GGA-PBEsol predicts that wurtzite SiC(10$\bar{1}$0) surface (8.0 Å film, hydrogen-capped) has an ionization energy of 5.0 eV.